Simulation summary

- tetragonal Al2SbAs (P-4m2): DFT (LDA) incompressibility 64 GPa
- trigonal NiZnSn2 (P-3m1): DFT-PBEsol incompressibility 87 GPa
- tetragonal CuZn2AlS4 (I-42m): PET-MAD-S 1.6 (machine-learned potential) incompressibility 76 GPa
- monoclinic YGa2AlN4 (P2/m): DFT (LDA) incompressibility 193 GPa
- hexagonal EuCo3Ag2 (P6/mmm): PET-OMat-S (machine-learned potential) incompressibility 96 GPa
- trigonal In2GaP2As (P3m1), same cell size and shape as In2GaP2Sb: PET-MAD-S 1.6 (machine-learned potential) incompressibility 48 GPa
- hexagonal CsSn2AsBr2 (P-6m2): DFT-PBEsol incompressibility 31 GPa
- rock-salt TlBr, same cell size and shape as TlCl: PBE+SOC incompressibility 27 GPa [observed: unstrained TlBr (Pm-3m): bulk modulus = 22.3 GPa (single crystal, 298 K, from single-crystal elastic constants)]
- MgScSe2I (P2/m), on the lattice of MgAlSe2I: DFT-PBEsol incompressibility 30 GPa
- monoclinic Cd6S3Se2Te (Cm): PET-MAD-S 1.6+D3(BJ) (machine-learned potential) incompressibility 53 GPa
- orthorhombic Li7Pb2 (Cmmm): DFT-PBE incompressibility 24 GPa
- tetragonal K2TaNbSe6 (P4/mmm): DFT (LDA) incompressibility 76 GPa